Calculated properties

Task: estimate the r²SCAN result for MgTaRu₂ (Fm3̄m, #225).
Answer: ΔHf -0.39 eV atom⁻¹